Calculations on HfWN2 (P-6m2) with PBE yield a near-Fermi-level density of states (DOS, window half-width ≈ 0.4 eV) of 0.310 states/eV per atom.